Computed values

## NbSeTe, two-dimensional (2D) nanosheet
DFT (r2SCAN) results
D(E) averaged from about 0.2 eV below to about 0.2 eV above EF: 0.987 states/eV per atom

## PtW₂Se₂Te₄ (space group P3m1), using the Cr₂PtSe₂Te₄ cell parameters
DFT (PBE) results
remark: doubtful
D(E) averaged from about 0.2 eV below to about 0.2 eV above EF: 0.367 states/eV per atom

## Co₂PtMn (space group P4mm)
DFT (PBE) results
D(E) averaged from about 0.2 eV below to about 0.2 eV above EF: 1.167 states/eV per atom
spin polarization near the Fermi level: -16.93 %
highest spin moment of any atom: 3.265 μB

## LiPt (space group Pm3̄m)
optB86b-vdW results
D(E) averaged from about 0.2 eV below to about 0.2 eV above EF: 0.350 states/eV per atom
average Fermi velocity: 10.01 10⁵ m/s

## WGe₂ (space group I4/mmm), at 4.5 GPa
DFT (PBEsol) results
D(E) averaged from about 0.2 eV below to about 0.2 eV above EF: 0.270 states/eV per atom
average Fermi velocity: 4.693 10⁵ m/s

## hexagonal V₂N
DFT (PBE) results
D(E) averaged from about 0.2 eV below to about 0.2 eV above EF: 0.567 states/eV per atom

## TiMoRu2 (space group P4/mmm)
DFT (PBEsol) results
D(E) averaged from about 0.2 eV below to about 0.2 eV above EF: 0.745 states/eV per atom
average Fermi velocity: 4.398 10⁵ m/s
shear modulus (VRH average): 111.4 GPa
E_VRH: 293.5 GPa
elastic stiffness constant C11: 449.5 GPa
elastic stiffness constant C12: 148.2 GPa

## TiHfSiGe (space group Pmm2)
DFT (PBEsol) results
D(E) averaged from about 0.2 eV below to about 0.2 eV above EF: 0.538 states/eV per atom

## WP (space group I41md)
DFT (PBEsol) results
D(E) averaged from about 0.2 eV below to about 0.2 eV above EF: 0.531 states/eV per atom
average Fermi velocity: 4.764 10⁵ m/s
shear modulus (VRH average): 123.4 GPa
E_VRH: 319.9 GPa
elastic stiffness constant C11: 430.1 GPa
elastic stiffness constant C12: 206.0 GPa

## SrO₂ (space group Fm3̄m), at 4 GPa
DFT (PBEsol) results
remark: doubtful: a missing or small moment may come from starting with too little spin, or none
D(E) averaged from about 0.2 eV below to about 0.2 eV above EF: 2.453 states/eV per atom
average Fermi velocity: 1.602 10⁵ m/s
enthalpy with the I4/mmm phase taken as zero: 875.3 meV per atom

## Hf₃CN₂ (space group P3̄m1), under biaxial strain of -0.8% in the (0001) plane
DFT (PBEsol) results
D(E) averaged from about 0.2 eV below to about 0.2 eV above EF: 0.269 states/eV per atom

## Al₄AgNi₂Ru (space group R3̄m), (0001) biaxial strain, ε∥ = +3.6%, ε⊥ = 0
DFT (PBE) results
D(E) averaged from about 0.2 eV below to about 0.2 eV above EF: 0.339 states/eV per atom
E_strain: 35.65 meV per atom
average of the two in-plane principal stresses (tension taken as positive): 10.84 GPa

## VPtTe4 (space group P2/m)
DFT (PBE) results
D(E) averaged from about 0.2 eV below to about 0.2 eV above EF: 0.563 states/eV per atom
spin polarization near the Fermi level: 43.49 %
highest spin moment of any atom: 2.069 μB

## Al₄CuRu (space group P4/mmm)
rSCAN results
D(E) averaged from about 0.2 eV below to about 0.2 eV above EF: 0.316 states/eV per atom

## MnTiPb₂O₆ (space group P4/mmm)
DFT (PBE) results
D(E) averaged from about 0.2 eV below to about 0.2 eV above EF: 0.125 states/eV per atom
spin polarization near the Fermi level: 93.00 %
highest spin moment of any atom: 2.642 μB

## Bi₄NiCr₃ (space group P3̄m1)
DFT (PBEsol) results
D(E) averaged from about 0.2 eV below to about 0.2 eV above EF: 0.543 states/eV per atom
spin polarization near the Fermi level: 38.43 %
highest spin moment of any atom: 3.201 μB

## WCr₃Sb₄ (space group P2/m)
SCAN results
D(E) averaged from about 0.2 eV below to about 0.2 eV above EF: 0.537 states/eV per atom
spin polarization near the Fermi level: 36.83 %
highest spin moment of any atom: 3.326 μB

## K2WAgBr6 (space group Fm-3m)
DFT (PBE) results
D(E) averaged from about 0.2 eV below to about 0.2 eV above EF: 1.197 states/eV per atom

## GeIn₂S₂Te₂ (space group Imm2)
DFT (r2SCAN) results
D(E) averaged from about 0.2 eV below to about 0.2 eV above EF: 0.193 states/eV per atom

## AlCuPt (space group I4mm)
DFT (r2SCAN) results
D(E) averaged from about 0.2 eV below to about 0.2 eV above EF: 0.334 states/eV per atom
average Fermi velocity: 9.112 10⁵ m/s

## Fe₂ReYSi₂ (space group Cmmm), using the YReRu₂Si₂ cell parameters
optB88-vdW results
D(E) averaged from about 0.2 eV below to about 0.2 eV above EF: 1.048 states/eV per atom
spin polarization near the Fermi level: -25.53 %
highest spin moment of any atom: 1.717 μB

## Bi₂V₃Sc₃ (space group Amm2)
optB88-vdW results
remark: doubtful
D(E) averaged from about 0.2 eV below to about 0.2 eV above EF: 1.172 states/eV per atom

## D022-TiGa3 (space group I4/mmm), -3% uniaxial strain along [110]
DFT (PBEsol) results
D(E) averaged from about 0.2 eV below to about 0.2 eV above EF: 0.340 states/eV per atom
average Fermi velocity: 5.871 10⁵ m/s

## SnVS₄ (space group Cmmm), using the NbSnS₄ cell parameters
PW91 results
D(E) averaged from about 0.2 eV below to about 0.2 eV above EF: 0.557 states/eV per atom
spin polarization near the Fermi level: 77.00 %
highest spin moment of any atom: 1.463 μB

## CuSbSe2 (space group R3m), at 0.5 GPa
DFT (PBE) results
D(E) averaged from about 0.2 eV below to about 0.2 eV above EF: 0.428 states/eV per atom
average Fermi velocity: 3.539 10⁵ m/s

## Pt5CoSi2Ge (space group Pm), +1% biaxial strain in the (001) plane
DFT (PBEsol) results
D(E) averaged from about 0.2 eV below to about 0.2 eV above EF: 0.541 states/eV per atom
spin polarization near the Fermi level: -29.18 %
highest spin moment of any atom: 0.422 μB
E_strain: 2.004 meV per atom
average of the two in-plane principal stresses (tension taken as positive): 2.308 GPa

## ordered Pt₂Ge₀.₅Si₀.₅ (space group P6̄m2), at 6 GPa
DFT (PBE) results
D(E) averaged from about 0.2 eV below to about 0.2 eV above EF: 0.461 states/eV per atom

## ordered PtPdGe₀.₅Si₁.₅ (space group Pm), at 20 GPa
DFT (LDA) results
D(E) averaged from about 0.2 eV below to about 0.2 eV above EF: 0.230 states/eV per atom

## ZnCdNI (space group R3m), using the MgZnNI cell parameters
DFT (PBE) results
D(E) averaged from about 0.2 eV below to about 0.2 eV above EF: 0.122 states/eV per atom

## CaCdZnSb2 (space group P3m1)
DFT (LDA) results
remark: doubtful
D(E) averaged from about 0.2 eV below to about 0.2 eV above EF: 0.038 states/eV per atom

## ZrTiInN (space group P-6m2), -2.25% biaxial strain in the (0001) plane
PW91 results
D(E) averaged from about 0.2 eV below to about 0.2 eV above EF: 0.453 states/eV per atom

## CuGeO₂, two-dimensional (2D) nanosheet, using the CuSnO₂ cell parameters
revPBE results
remark: doubtful
D(E) averaged from about 0.2 eV below to about 0.2 eV above EF: 0.248 states/eV per atom